Q: What does r2SCAN+U+rVV10 give for tetragonal Co2MnSc6O12 (#141)?
A: The energy of formation is -3.2 eV per atom.